Simulation summary

- MoTe2 (2H polytype, P63/mmc) containing 4.1×10²⁰ P atoms per cm³ on 1.56% of its Te lattice sites, bulk layered compound, periodic impurities in the neutral charge state, lattice vectors from r2SCAN+rVV10 before doping, SOC off: r2SCAN on r2SCAN+rVV10 geometries (remark: not checked against measurements; its carriers are neither clearly free nor bound) energy of the conduction valley at K relative to the band edge (undoped host) 0.139 eV, change on doping in the energy of the conduction valley at K relative to the band edge -0.033 eV, depth of the valence valley at K below the valence band edge (undoped host) 0.071 eV
- MoS2 (2H polytype, P63/mmc) containing 3.7×10²⁰ Re atoms per cm³ on 2% of its Mo lattice sites, bulk layered compound, periodic impurities in the neutral charge state, lattice vectors from r2SCAN+rVV10 before doping, SOC off: LAK on r2SCAN+rVV10 geometries (remark: not checked against measurements; its carriers are neither clearly free nor bound) energy of the conduction valley at K relative to the band edge (undoped host) 0.038 eV
- I-substituted 2H-MoS2 (P63/mmc, 6.25% of the S sublattice, 2.3×10²¹ dopants/cm³), bulk layered compound, periodic impurities in the neutral charge state, lattice vectors from r2SCAN+rVV10 before doping, SOC off: r2SCAN on r2SCAN+rVV10 geometries (remark: not checked against measurements; its carriers are neither clearly free nor bound) energy of the conduction valley at K relative to the band edge (undoped host) 0.064 eV, change on doping in the energy of the conduction valley at K relative to the band edge 0.243 eV
- 2H-MoS2 (P63/mmc) with Si on 2.08% of the S sites (7.7×10²⁰ cm⁻³), bulk layered crystal, periodic array of neutral dopants, at the undoped r2SCAN+rVV10 lattice, no spin-orbit coupling: LAK on r2SCAN+rVV10 geometries (remark: not checked against measurements) energy of the conduction valley at K relative to the band edge (undoped host) 0.039 eV, change on doping in the energy of the conduction valley at K relative to the band edge 0.030 eV
- 2H-MoTe2 (P63/mmc) with Ta on 2% of the Mo sites (2.6×10²⁰ cm⁻³), bulk layered crystal, periodic array of neutral dopants, at the undoped r2SCAN+rVV10 lattice, no spin-orbit coupling: r2SCAN on r2SCAN+rVV10 geometries (remark: not checked against measurements) energy of the conduction valley at K relative to the band edge (undoped host) 0.138 eV, change on doping in the energy of the conduction valley at K relative to the band edge 0.004 eV, depth of the valence valley at K below the valence band edge (undoped host) 0.071 eV, change on doping in the depth of the valence valley at K below the valence band edge -0.019 eV
- MoTe2 (2H polytype, P63/mmc) containing 5.4×10²⁰ N atoms per cm³ on 2.08% of its Te lattice sites, bulk layered compound, periodic impurities in the neutral charge state, lattice vectors from r2SCAN+rVV10 before doping, SOC off: LAK on r2SCAN+rVV10 geometries (remark: not checked against measurements; its carriers are neither clearly free nor bound) energy of the conduction valley at K relative to the band edge (undoped host) 0.172 eV, change on doping in the energy of the conduction valley at K relative to the band edge -0.112 eV, depth of the valence valley at K below the valence band edge (undoped host) 0.025 eV
- MoTe2 (2H polytype, P63/mmc) containing 2.6×10²⁰ As atoms per cm³ on 1% of its Te lattice sites, bulk layered compound, periodic impurities in the neutral charge state, lattice vectors from r2SCAN+rVV10 before doping, SOC off: r2SCAN on r2SCAN+rVV10 geometries (remark: not checked against measurements) energy of the conduction valley at K relative to the band edge (undoped host) 0.138 eV, change on doping in the energy of the conduction valley at K relative to the band edge -0.012 eV, depth of the valence valley at K below the valence band edge (undoped host) 0.071 eV, change on doping in the depth of the valence valley at K below the valence band edge 0.042 eV